DFT results

Ca2NiPt2 (Immm)
functional: r2SCAN
unscreened plasma frequency: 3.42 eV
root-mean-square Fermi velocity: 4.72 ×10⁵ m/s
ρ0λ product: 21.4 ×10⁻¹⁶ Ω m²
plasma frequency along the direction where it is lowest: 2.68 eV
maximum plasma frequency: 3.79 eV
ρ0λ along the best axis: 17.6 ×10⁻¹⁶ Ω m²

Rh₂Au₃Zn₄ (P3̄m1)
functional: r2SCAN
unscreened plasma frequency: 5.70 eV
root-mean-square Fermi velocity: 8.83 ×10⁵ m/s
ρ0λ product: 14.2 ×10⁻¹⁶ Ω m²
plasma frequency along the direction where it is lowest: 4.08 eV
maximum plasma frequency: 6.36 eV
ρ0λ along the best axis: 11.8 ×10⁻¹⁶ Ω m²

Au₂GaBi (R3̄m)
functional: r2SCAN
unscreened plasma frequency: 7.89 eV
root-mean-square Fermi velocity: 11.4 ×10⁵ m/s
ρ0λ product: 9.47 ×10⁻¹⁶ Ω m²
plasma frequency along the direction where it is lowest: 7.69 eV
maximum plasma frequency: 8.28 eV
ρ0λ along the best axis: 8.52 ×10⁻¹⁶ Ω m²

Sc₃Au₄Al₂ (C2/m)
functional: r2SCAN
400–700 nm absorption cross section per volume of a sphere in water in the small-particle limit: 20 μm²/μm³
700–1350 nm absorption cross section per volume of a sphere in water in the small-particle limit: 6.2 μm²/μm³

Ca₅Ga₂Ge₅ (C2/m)
functional: r2SCAN
intensity reflection coefficient at 450 nm: 49 %
intensity reflection coefficient at 550 nm: 52 %
intensity reflection coefficient at 633 nm: 53 %
intensity reflection coefficient at 650 nm: 52 %

Cs₂CaBr₃Cl (Immm)
functional: HSE06
computed band gap Eg: 5.81 eV

Ba₃Tm₄O₉ (R32)
functional: r2SCAN
effective mass of electrons: 1.10 m0

Ca₃YAl₈ (R3m)
functional: r2SCAN
principal component of the electric field gradient at the yttrium site: 0.31 ×10²¹ V/m²
yttrium electric field gradient (EFG) asymmetry parameter: 0.00

SrBiPaO₂ (I4mm)
functional: r2SCAN
ΔHf: -2.71 eV/atom

BaLa₄Te₅ (C2/m)
functional: r2SCAN+rVV10
number of 5p electrons per barium atom in filled states: 6.0
barium 5p band centre (filled states only, Fermi level at zero): -14.51 eV
number of 5d electrons per lanthanum atom in filled states: 2.2
number of 4f electrons per lanthanum atom in filled states: 0.2
lanthanum 4f band centre (filled states only, Fermi level at zero): -2.09 eV
number of 5s electrons per tellurium atom in filled states: 1.6

Nb₆RhAl (Pm3̄)
functional: r2SCAN
imaginary part of the interband dielectric function at 0.5 eV: 120
imaginary part of the interband dielectric function at 0.75 eV: 71
imaginary part of the interband dielectric function at 1 eV: 69
imaginary part of the interband dielectric function at 1.25 eV: 64
imaginary part of the interband dielectric function at 1.5 eV: 55
imaginary part of the interband dielectric function at 2 eV: 31

La₆BiAs₂P₃ (C2/m)
functional: r2SCAN+rVV10
bulk modulus B: 70 GPa

MoRh6Pt2 (C2/m)
functional: r2SCAN
unscreened plasma energy of the conduction electrons: 4.67 eV
lowest bare plasma energy over all polarisations: 4.54 eV
position of the lowest plasmon resonance: 9.13 eV
quasi-static Q_LSPR (−ε1/ε2) at 633 nm: 0.74
solar absorptance of an opaque sample: 21 %
light transmittance τv of a 10 nm layer: 9 %

Li₂PaWO₆ (P1̄)
functional: r2SCAN
density of states at the Fermi level: 0.054 per eV per atom

VMnFe₂ (P4/mmm)
functional: r2SCAN
(ρλ)_max (worst transport axis): 10.8 ×10⁻¹⁶ Ω m²
current spin polarization: 7 %

RaCaI₄ (P2/c)
functional: r2SCAN+rVV10
mean atoms-in-molecules (AIM) charge on Ra: 1.56 e
mean atoms-in-molecules (AIM) charge on Ca: 1.54 e
mean atoms-in-molecules (AIM) charge on I: -0.77 e